| compound | space group | method | calculated bandgap E<sub>g</sub> for a single spin orientation [eV] |
|---|---|---|---|
| Fr<sub>2</sub>RaZn<sub>3</sub>F<sub>12</sub> | R-3m, #166 | DFT-HSE06 | 7.82 |